Calculated properties

cubic diamond (carbon), Ir on a lattice site; DFT (r2SCAN); r_min(Ir–C), charge state q = +1 1.82 Å; magnitude of the Ir displacement from its lattice site for defect charge +1 0.01 Å; r_min(Ir–C), charge state q = 0 1.82 Å; magnitude of the Ir displacement from its lattice site for defect charge 0 0.09 Å; r_min(Ir–C), charge state q = -1 1.82 Å; magnitude of the Ir displacement from its lattice site for defect charge -1 0.25 Å